ordered ZnS0.8Te0.2 (I-4, no. 82); BLYP+D3(BJ); calculated energy band gap 1.94 eV
Rb2TeBr4I2 (C2/m, no. 12); DFT (r2SCAN); calculated energy band gap 1.88 eV
PtSSe (Pmn2_1, no. 31); r2SCAN+rVV10; calculated energy band gap 0.64 eV
CaS3 (Aea2, no. 41), -0.75% biaxial strain in the (001) plane; hybrid DFT (HSE06); calculated energy band gap 1.92 eV
GaSnAgF6 (P3, no. 143), +3% biaxial strain in the (0001) plane; RS-DDH; calculated energy band gap 6.41 eV
LaRh2B2O (I4/mmm), +1.5% shear strain between [110] and [001]; rev-vdW-DF2; calculated energy band gap 0.00 eV
Nb3Mo2N5 (P-6m2, no. 187); DFT (PBEsol); calculated energy band gap 0.00 eV
VK3O4 (I-42m, no. 121), +2% biaxial strain in the (001) plane; DFT (PBEsol); calculated energy band gap 3.72 eV